Computed values

PtS$_{4}$Zr (P2/m), +0.5% [001] uniaxial strain | LDA | calculated lowest direct band-gap energy E$_{dir}$: 0.771 eV
CsNaBr2 (P4/nmm) | PBEsol+D3(BJ) | volume: 34.8 A^3/atom